r²SCAN predicts that Y2Pd2Al (P4/mbm) has a DOS near EF (about ±0.4 eV) of 0.596 states/eV per atom.

rev-vdW-DF2 gives substitutional O on the N site (O_N) (site 2 of 3) in Zr₃Nb₂MoN₆ (P6̄m2, hexagonal) (16.7% O-doped) a DOS near EF (about ±0.4 eV) of 0.395 states/eV per atom.

vdW-DF-cx gives substitutional Zn on the Ir site (Zn_Ir) (site 2 of 3) in Ir₃Co₄Pt (P4mm, tetragonal) (16.7% Zn-doped) a DOS near EF (about ±0.4 eV) of 1.274 states/eV per atom, a spin polarisation in the vicinity of the Fermi level of -23.42 %, a total magnetic moment per cell of 11.04 μ_B and a maximum spin magnetic moment on a single atom of 1.638 μ_B.

EV93 predicts that a neutral Ta-on-Ru antisite (Ta_Ru) (site 2 of 3) in Ti₂Ta₂Ru₃Cu (R3m, rhombohedral) (32 atoms/cell) has a DOS near EF (about ±0.4 eV) of 0.595 states/eV per atom.

r²SCAN gives a neutral vacant Mo site (Va_Mo) (next to 6 Nb and 2 Ta) in ordered Ta₀.₂₅Nb₀.₇₅Mo (Pmmm, orthorhombic) (32 atoms/cell) a DOS near EF (about ±0.4 eV) of 0.770 states/eV per atom.

MS-PBEl predicts that substitutional S on the C site (S_C) (next to 4 Si) in ordered Ge₀.₅Si₂.₅C (P3m1, trigonal) (1 in every 8 substituted) (remark: doubtful: the cell, or its vacuum, may be too small for this result) has a DOS near EF (about ±0.4 eV) of 0.109 states/eV per atom.

HSE predicts that substitutional Br on the S site (Br_S) in thiospinel Lu₂FeS₄ (1 in every 16 substituted) has a DOS near EF (about ±0.4 eV) of 0.075 states/eV per atom, a spin polarisation in the vicinity of the Fermi level of -92.19 %, a total magnetic moment per cell of 15 μ_B and a maximum spin magnetic moment on a single atom of 3.627 μ_B.

HSE predicts that Mn₃Fe₈Si₅ (Pm3̄m, cubic) has a DOS near EF (about ±0.4 eV) of 0.218 states/eV per atom, a spin polarisation in the vicinity of the Fermi level of 69.84 % and a maximum spin magnetic moment on a single atom of 3.443 μ_B.

r²SCAN gives substitutional Al on the Mn site (Al_Mn) in Na₂MnSnO₄ (P2/m, monoclinic) (1 in every 4 substituted) a DOS near EF (about ±0.4 eV) of 0.055 states/eV per atom, a spin polarisation in the vicinity of the Fermi level of -1.77 %, a total magnetic moment per cell of 14.93 μ_B and a maximum spin magnetic moment on a single atom of 4.398 μ_B.

HSE predicts that HfIrRhNi (Pmmm) has a DOS near EF (about ±0.4 eV) of 0.575 states/eV per atom.

GGA-PBEsol gives substitutional Zr on the Sc site (Zr_Sc) (3-fold site) in Sc₄InN₃ (P6₃/mmc, hexagonal) (1 in every 24 substituted) a DOS near EF (about ±0.4 eV) of 0.270 states/eV per atom.

HSE03 gives a neutral Ni-on-Cu antisite (Ni_Cu) (next to 4 Al, 6 Cu and 2 Ni) in NiCu₅Al₂ (P4/mmm, tetragonal) (32 atoms/cell) a DOS near EF (about ±0.4 eV) of 0.300 states/eV per atom.

DFT-LDA predicts that Sc₄PAsBiSb (Imma, orthorhombic) has a DOS near EF (about ±0.4 eV) of 0.253 states/eV per atom.

r2SCAN+SOC predicts that the Pt (101̄1) surface (P6₃/mmc, hexagonal) (8.6 Å thick film) has a DOS near EF (about ±0.4 eV) of 1.239 states/eV per atom.

WC gives substitutional Pt on the Ru site (Pt_Ru) in NbRuCoAg (Pmmm, orthorhombic) (25% Pt-doped) a DOS near EF (about ±0.4 eV) of 0.726 states/eV per atom, a total magnetic moment per cell of 0.840 μ_B and a maximum spin magnetic moment on a single atom of 0.262 μ_B.

GGA-PBEsol predicts that Sn₆S₅ (C2/m, monoclinic) has a DOS near EF (about ±0.4 eV) of 0.299 states/eV per atom.

TM predicts that substitutional Cd on the Ga site (Cd_Ga) (site 1 of 3) in Ca₂Au₃InGa₄ (P4̄m2, tetragonal) (5% Cd-doped) has a DOS near EF (about ±0.4 eV) of 0.427 states/eV per atom.

SOGGA gives substitutional Li on the Ga site (Li_Ga) in CaZn₃Ga (I4mm, tetragonal) (1 in every 5 substituted) a DOS near EF (about ±0.4 eV) of 0.432 states/eV per atom.

r2SCAN+SOC gives a neutral N vacancy (site 2 of 2) in Zr4AuN3 (P63/mmc) (48-atom cell) a DOS near EF (about ±0.4 eV) of 0.417 states/eV per atom.

GGA-PBEsol gives substitutional Ca on the Y site (Ca_Y) (next to 3 As and 3 Bi) in Y₆As₂SbBi₃ (P1̄, triclinic) (1 in every 18 substituted) a DOS near EF (about ±0.4 eV) of 0.226 states/eV per atom.

optB88-vdW predicts that NbMoSe3Te (P-3m1) has a DOS near EF (about ±0.4 eV) of 0.451 states/eV per atom.

r²SCAN gives epsilon-TaN (P6̄2m, hexagonal) a DOS near EF (about ±0.4 eV) of 0.101 states/eV per atom.

rMS-RPBEl predicts that Ba₂IrGaN (P4/mmm, tetragonal) has a DOS near EF (about ±0.4 eV) of 0.586 states/eV per atom.

AM05 predicts that Ta₃NbTi₂C₆ (P3m1, trigonal) has a DOS near EF (about ±0.4 eV) of 0.323 states/eV per atom.